DFT results

PBEsol at r²SCAN's lattice gives a silicon self-interstitial (Si_i) in 3C-silicon carbide in F-43m, cubic (3C phase, defect charge +4, point group Td) a mean separation of the defect's silicon atom from 4 neighbouring carbon atoms of 1.831 Å.